Sb2Se2Te, two-dimensional crystal, in-plane strain: -3%, biaxial by HSE06@PBE → EA 4.06 eV
Sn2SSe, two-dimensional crystal by HSE06@PBE → EA 3.19 eV
TiPtSe4, two-dimensional crystal, cell parameters taken from SnPtSe4 by PBEsol → EA 5.44 eV
WSeTe, sheet, +0.5% biaxial strain in its plane by LDA (remark: doubtful) → EA 4.11 eV